Relaxed structures from a DFT study of gaseous S(NMe2)2; name: bis(dimethylamido)sulfur

They can include metastable forms and fragments. An ion may have rearranged or come apart. Learned potentials proposed many of the starting structures.

The neutral form of S(NMe2)2 (4 C, 12 H, 2 N and 1 S atoms, singlet), relaxed in ωB97X-D3(BJ):
19
pbc="F F F"
S 0.919 -0.471 1.216
C 1.112 1.81 -0.199
N 0.488 1.114 0.914
C -0.874 1.536 1.194
H 0.574 1.651 -1.155
H 1.13 2.895 0.001
H 2.146 1.457 -0.316
H -0.892 2.616 1.42
H -1.252 0.989 2.068
H -1.559 1.357 0.342
C 0.82 -1.508 -1.265
N 0.259 -1.497 0.076
C -1.165 -1.782 0.129
H 0.363 -0.743 -1.924
H 1.901 -1.322 -1.209
H 0.657 -2.495 -1.73
H -1.495 -1.791 1.177
H -1.364 -2.775 -0.311
H -1.769 -1.038 -0.426

The cation of S(NMe2)2 (4 C, 12 H, 2 N and 1 S atoms, charge +1, doublet), relaxed in ωB97X-D3(BJ):
19
pbc="F F F"
S -0.236 -0.333 1.269
C 1.644 1.452 0.627
N 0.223 1.124 0.803
C -0.765 2.15 0.443
H 1.891 1.58 -0.439
H 1.865 2.388 1.16
H 2.265 0.65 1.049
H -0.527 3.081 0.979
H -1.769 1.818 0.738
H -0.751 2.348 -0.641
C -0.099 -0.871 -1.438
N -0.365 -1.295 -0.075
C -0.746 -2.682 0.175
H -0.983 -1.083 -2.059
H 0.12 0.202 -1.463
H 0.761 -1.434 -1.835
H -0.906 -2.837 1.251
H 0.055 -3.351 -0.175
H -1.677 -2.907 -0.368

The anion of S(NMe2)2 (4 C, 12 H, 2 N and 1 S atoms, charge -1, doublet), relaxed in ωB97X-D3(BJ):
19
pbc="F F F"
S -1.408 -0.847 1.382
C 1.118 1.786 1.012
N 0.363 2.796 0.321
C -0.634 2.195 -0.523
H 0.441 1.137 1.609
H 1.606 1.091 0.299
H 1.881 2.249 1.659
H -0.175 1.509 -1.262
H -1.214 2.972 -1.049
H -1.308 1.544 0.076
C -0.971 -1.582 -1.138
N -0.288 -1.096 0.041
C 0.794 -1.983 0.41
H -1.459 -2.571 -0.974
H -1.761 -0.869 -1.423
H -0.258 -1.678 -1.982
H 1.322 -1.571 1.284
H 1.513 -2.079 -0.428
H 0.437 -3.003 0.687
